Simulation summary

[LDA] As1 Ge1 P1 Pb1 Sn1 (P1): θD^el = 157.4 K
[PBEsol] Fe2 Mg4 Rh8 Sc1 Zr1 (I4/mmm): average DOS within approximately ±0.4 eV of the Fermi level = 0.468 states/eV per atom, spin polarization around the Fermi energy = 9.92 %, maximum local spin moment = 3.120 Bohr magnetons
[rev-vdW-DF2] In2AlGaSe6 (R3m), +1.5% uniaxial strain along [11-20], other dimensions held: hole effective mass (harmonic mean over directions) = 0.675 m_e, strain energy Es = 1.433 meV per atom, axial stress under uniaxial loading (tensile positive) = 1.228 GPa
[PBEsol] Ca1 Co1 Pt1 Si2 (I-4m2): atomic volume = 16 Å3/atom